* rhombohedral vanadium(III) oxide, FM spin arrangement: r²SCAN near-Fermi-level density of states (DOS, window half-width ≈ 0.4 eV) 0.500 states/eV per atom, spin polarisation of the electronic states near the Fermi level 88.58 %, highest spin moment of any atom 1.883 Bohr magnetons [expt.: V2O3 (R-3c): ordered moment = 1.2 μB (for V)]
* RbScRu2O6 [I-42m]: GGA-PBEsol ΔHf -1.61 eV/atom
* Na3OI [Pm-3m], +1.2% biaxial strain in the (001) plane: GW (G0W0 from PBE) calculated Eg 3.12 eV
* Au3In2 [P-3m1], +2% biaxial strain in the (0001) plane: GGA-PBEsol calculated Eg 0.00 eV
* TaNiGeSi [Pmn21]: WC near-Fermi-level density of states (DOS, window half-width ≈ 0.2 eV) 0.674 states/eV per atom
* InScAl2N4 [Pm]: mBJ electron effective mass m* 0.33 mₑ
* Zn6GaAl3O12 [Cm], uniaxial strain ε = -1% along [001]: MACE-MPA-0 (machine-learned potential) cell volume per atom 11.1 Å^3/atom
* PtPb3Se2Te2 [Pm]: GGA-PBEsol ΔHf -0.29 eV/atom
* ordered GaTe0.5Se0.5, two-dimensional structure, uniaxial strain of +2% in the sheet plane, transverse to the shortest primitive vector: DFT-LDA (remark: without LO-TO splitting) highest optical phonon frequency at Γ 301 cm-1
* Re3S5Se, two-dimensional structure, lattice parameters set to W3S5Se values: PW91 near-Fermi-level density of states (DOS, window half-width ≈ 0.2 eV) 0.255 states/eV per atom
* alpha-tin monoxide [P4/nmm]: rVV10 Voigt–Reuss–Hill shear modulus 22.21 GPa, VRH-averaged elastic modulus E 56.07 GPa, elastic tensor component C11 89.69 GPa, elastic tensor component C12 80.37 GPa, elastic tensor component C13 16.33 GPa
* IrCuAl2 [P4mm]: r²SCAN ρ 9.403 g/cm³, average nearest-neighbor distance 2.509 Å, cell parameter a 3.209 Å, lattice constant c 5.313 Å, average distance from the Ir site to its 12 nearest neighbors 2.742 Å